| compound | space group | method | remark | result |
|---|---|---|---|---|
| Sn2Pb3STe4 | Imm2 | mBJ | - | directionally averaged hole effective mass (harmonic mean) 0.147 m_e; median energy of optical transitions 2.254 eV |
| Rb$_2$InBiBr$_5$Cl | P1 | HLE16 | - | directionally averaged hole effective mass (harmonic mean) 0.426 m_e |
| GaBAl$_3$N$_5$ | Cm | DFT (PBEsol) | doubtful | directionally averaged hole effective mass (harmonic mean) 0.869 m_e |
| lanthanum pyrosilicate | P4$_3$2$_1$2 | r2SCAN+D3(BJ)-ATM | doubtful | directionally averaged hole effective mass (harmonic mean) 2.282 m_e |
| Ga5N3As2 | C2 | r2SCAN meta-GGA | - | directionally averaged hole effective mass (harmonic mean) 0.231 m_e |
| Ti$_4$Ru$_2$NiPtBi$_4$ | I-4 | DFT (PBEsol) | - | directionally averaged hole effective mass (harmonic mean) 0.664 m_e; formation energy referenced to the I-42d phases of Ti$_2$RuNiBi$_2$ and Ti$_2$RuPtBi$_2$ -0.420 meV/atom |
| CsRb$_2$K$_2$LiBi$_2$ | R-3m | HSE06 hybrid DFT | - | directionally averaged hole effective mass (harmonic mean) 0.844 m_e; isotropic shear modulus μ (Hill approximation) 5.06 GPa; Hill-averaged Young's modulus 13.22 GPa; single-crystal elastic constant C11 24.93 GPa; single-crystal elastic constant C12 7.95 GPa; single-crystal elastic constant C13 3.14 GPa |
| In3Al2P4As | Imm2 | r2SCAN+SOC | - | directionally averaged hole effective mass (harmonic mean) 0.252 m_e |